First-principles data

compound; case; theory; remark; ⁶⁷Zn NMR quadrupolar coupling parameter C_Q [MHz]; asymmetry parameter of the nuclear quadrupole interaction
amorphous InGaZnO4; "Zn atom (with a share of the trapped electrons; neighbours O at 1.96, 1.98 and 2.18 Å; nearest metal In at 2.78 Å; 4.15 Å from the defect) at interstitial H (charge -1; as a hydroxyl; nearest metals Zn at 2.4 Å, Ga at 2.5 Å, Ga at 2.7 Å, Zn at 2.9 Å and Zn at 2.9 Å)"; DFT (r2SCAN); "such values missed their lab check; a learned potential made the glass; it may ionize in a larger cell; metals trap two of the electrons, and in HSE06 such forms are almost never as stable as charge +1"; 23.0; 0.41